Calculations on a free-standing (010) slab of polar orthorhombic (Pca21) Hf$_{0.5}$Zr$_{0.5}$O$_{2}$ with 6 cation layers (polar axis c, Hf and Zr in alternate planes, 2×1 cell, bare, doped with 2 Gd for Hf and 1 O vacancy per 53 Å² cell, dopants in the second cation layer) with r2SCAN+rVV10 (remark: this method missed its lab check; includes a move of the O vacancy to the surface; the doped film is only metastable with the dopants in the middle; includes a rearrangement of a face with the dopants in the middle) yield a segregation energy from the film's middle (negative if favorable) of 0.076 eV per Gd.